Simulation summary

L12 Pd3Fe, transition: Curie / r2SCAN disordered spins / TC^MFA (disordered spins) 828 K
Ni2GdB2 (C2/c), transition: Curie / r2SCAN disordered spins / TC^MFA (disordered spins) 37 K